DFT results

compound	space group	theory	remark	conduction-band effective mass [m0]
monoclinic InTlAg2I4	P2/m	r²SCAN+rVV10	doubtful	0.36
trigonal Ba2SeH2	P-3m1	WC	-	0.64
orthorhombic MgCs2I3Cl	Immm	EV93	-	0.50
MgCd2ZnSe4	R3m	SCAN+rVV10	-	0.12
rhombohedral Mg4KP3	R-3m	GGA-PBEsol	-	0.36
cubic Ba4TeO3	Pm-3m	HSE	-	0.45
rhombohedral ordered Cd0.75Hg0.25S0.75Te0.25	R3m	TASK	-	0.15
tetragonal ZnCaGeSe4	I-4	r²SCAN	-	2.51
monoclinic ordered CaInI1.5Cl1.5	Cm	WC	-	1.94
tetragonal Mg2SrP2	I4/mmm	GGA-PBEsol	-	0.27
hexagonal CuAgSr2As2	P-6m2	r²SCAN	doubtful: the gap is so narrow that the bands may be inverted	0.04
tetragonal lithium perrhenate	I-4	mBEEF	doubtful	3.22
CsKOsO4	I-4	SCAN+rVV10	-	3.44
rhombohedral ordered Mg0.5Zn0.5Se	R3m	GGA-PBEsol	-	0.12
Zn2Cd3S3Te2	C2	r²SCAN	-	0.13
cubic BaKSb	F-43m	r²SCAN	doubtful	0.25
orthorhombic ScNaH4	Cmcm	DFT-LDA	doubtful: it relaxed to a cell whose proportions differ from the given one's by over 8%	0.74
tetragonal LaRbF4	P4/mmm	HSE	-	0.63
rhombohedral ordered AlAs0.5Sb0.5	R3m	DFT-LDA	-	0.10
monoclinic Sr2Ag3NaS4	Cm	r²SCAN	-	0.23
tetragonal HgLiNaSiSe4	I-4	rMS-RPBEl	-	0.20
Ba3CaSe4	Cmmm	GGA-PBEsol	doubtful	0.40
orthorhombic MgCaTe2	Cmcm	GGA-PBEsol	-	0.48
rhombohedral ordered IrBiTe0.25Se0.75	R3	mBEEF	-	0.22
BeCdGeSO3	P1	HSE	-	0.30
tetragonal GaHg2CuTe4	I-42m	HSE	-	0.05
tetragonal ordered CsNaS0.5Te0.5	P4mm	GGA-PBEsol	-	0.24
rhombohedral SnCs2S2O8	R-3m	TASK	-	1.34
monoclinic Al2B2PAs3	Cm	r²SCAN	-	0.28
orthorhombic ordered In0.5Ga0.5P0.75Sb0.25	Cmm2	r²SCAN	-	0.07
rhombohedral ordered Sb2S1.5Se0.5Te	R3m	r²SCAN+D3(BJ)-ATM	doubtful: the gap is so narrow that the bands may be inverted	0.57
tetragonal MgKRbH4	I4mm	DFT-LDA	-	0.44